DFT results

- BaSrBi2B2S8 (Cm): DFT (LDA) (remark: doubtful: it includes the strain energy of another functional's geometry) enthalpy of formation -1.00 eV/atom
- InPtMg (I4mm): hybrid DFT (HSE06) (remark: doubtful: it includes the strain energy of another functional's geometry) enthalpy of formation -0.65 eV/atom
- AlAuV (P6₃/mmc): DFT (r2SCAN) (remark: not the ground state) enthalpy of formation -0.36 eV/atom
- Ag2ZnSnS4 (I-4): DFT-PBEsol enthalpy of formation -0.41 eV/atom
- Ti4GaSiC2 (P-6m2): DFT-PBEsol enthalpy of formation -0.87 eV/atom
- Pt2NiGe (Fmmm): optB88-vdW (remark: doubtful: it includes the strain energy of another functional's geometry) enthalpy of formation -0.22 eV/atom
- GaLi₄Br₅ (I4/m): DFT-PBEsol enthalpy of formation -1.42 eV/atom
- Ti₂SiPTe₂ (P4̄m2): r²SCAN-L (remark: doubtful: it includes the strain energy of another functional's geometry) enthalpy of formation -0.72 eV/atom
- CuLaC₂ (Amm2): hybrid DFT (HSE06) (remark: doubtful: it includes the strain energy of another functional's geometry) enthalpy of formation 0.01 eV/atom
- Hg₂CuBS₄ (I4̄): hybrid DFT (HSE06) enthalpy of formation -0.31 eV/atom
- Pb5HgTe6 (C2/m): DFT (r2SCAN) enthalpy of formation -0.41 eV/atom
- Al₇P₂As₃Sb₂ (R3m): AM05 (remark: doubtful: it includes the strain energy of another functional's geometry) enthalpy of formation -0.30 eV/atom
- AlAuTi (Immm): DFT (r2SCAN) enthalpy of formation -0.51 eV/atom
- Nb2GaC (R3m): PET-OMAD-S (machine-learned potential) enthalpy of formation -0.59 eV/atom
- AlPd₃Ca₂ (R3̄m): DFT (r2SCAN) enthalpy of formation -0.82 eV/atom
- CdPb4S2Se3 (Imm2): mBEEF enthalpy of formation -0.44 eV/atom
- K2NiF4-type dicalcium silicate (I4/mmm): SevenNet-l3i5 (machine-learned potential) enthalpy of formation -2.88 eV/atom; vs experiment: Ca2SiO4 (phase not stated): formation enthalpy = -2307.5 kJ/mol (single crystal, 298 K)
- MnCd₂ICl₅ (Cm): r²SCAN+rVV10 enthalpy of formation -1.42 eV/atom
- ordered Rb₀.₅K₀.₅ZnP (P3̄m1): DFT-PBEsol enthalpy of formation -0.43 eV/atom
- Ga₂InAs₃ (C222): PET-MAD-S 1.6+D3(BJ) (machine-learned potential) enthalpy of formation -0.40 eV/atom
- Al₃CoTa₂ (R3̄m): hybrid DFT (HSE06) enthalpy of formation -0.35 eV/atom
- ZrSi₅N₈ (F4̄3m): PET-OMat-S (machine-learned potential) enthalpy of formation -0.92 eV/atom
- SnKO₃ (P4mm): DFT-PBEsol enthalpy of formation -1.24 eV/atom
- V₃HfCN₃ (Amm2): SevenNet-l3i5 (machine-learned potential) enthalpy of formation -1.05 eV/atom
- SnAg₂STe₂ (Cmc2₁): DFT (r2SCAN) enthalpy of formation -0.20 eV/atom
- Pb3S2Se (P4/mmm): DFT-PBEsol enthalpy of formation -0.55 eV/atom
- AlTiSc₂N (P4/mmm): MS2 enthalpy of formation -1.04 eV/atom
- Mg2ZnTe3 (P-3m1): SCAN+rVV10 enthalpy of formation -0.62 eV/atom
- ordered Ta₀.₂₅Nb₀.₇₅ (P4/nmm): hybrid DFT (HSE06) enthalpy of formation 0.00 eV/atom
- BiLiRb₂Cl₆ (Fm3̄m): hybrid DFT (HSE06) enthalpy of formation -1.65 eV/atom
- LiKSeO₄ (F4̄3m): LAK enthalpy of formation -1.55 eV/atom
- ordered InP₀.₅Sb₀.₅ (I4̄2d): hybrid DFT (HSE06) enthalpy of formation -0.26 eV/atom